DFT results

| compound | symmetry | method | result |
|---|---|---|---|
| Li6LuSb3 | R-3m | DFT-r2SCAN | mass per unit volume 4.99 g cm⁻³; energy relative to the most stable decomposition products 8 meV/atom; cohesive energy Ec 2.98 eV atom⁻¹ |
| orthorhombic RbCu2I3 | Cmcm | DFT-HSE06 | computed minimum direct energy gap 3.51 eV |
| Li7Ni2As3 | P3m1 | DFT-r2SCAN | mass per unit volume 4.30 g cm⁻³; energy relative to the most stable decomposition products 99 meV/atom; cohesive energy Ec 3.01 eV atom⁻¹; density of states at the Fermi energy 0.31 per eV per atom |
| trigonal Li5In2Te | P3m1 | r2SCAN+rVV10 | mass per unit volume 3.93 g cm⁻³; energy relative to the most stable decomposition products 101 meV/atom; cohesive energy Ec 2.56 eV atom⁻¹; density of states at the Fermi energy 0.19 per eV per atom |
| orthorhombic CsBaBr3 | Cmcm | r2SCAN+rVV10 | computed minimum direct energy gap 5.09 eV |
| cesium silver antimony bromide double perovskite | Fm-3m | DFT-r2SCAN | B0 25 GPa |
| hexagonal ZrTi5Al3 | P-6m2 | DFT-PBEsol | net magnetic moment μ 0.00 μB per atom |
| orthorhombic YIr2B2 | Fddd | DFT-PBE | mass per unit volume 11.16 g cm⁻³; energy relative to the most stable decomposition products -55 meV/atom; cohesive energy Ec 7.02 eV atom⁻¹; density of states at the Fermi energy 0.48 per eV per atom |
| trigonal CaMn2SnBi | P3m1 | DFT-r2SCAN | net magnetic moment μ 0.08 μB per atom |
| cubic PbMoO3 | - | DFT-r2SCAN | net magnetic moment μ 0.00 μB per atom |
| tetragonal rubidium tetrachloroferrate(III) | I-42m | r2SCAN+U | mass per unit volume 2.31 g cm⁻³; energy relative to the most stable decomposition products -54 meV/atom |
| cubic Ra2AlNbO6 | Fm-3m | r2SCANh | E_form -3.09 eV atom⁻¹ |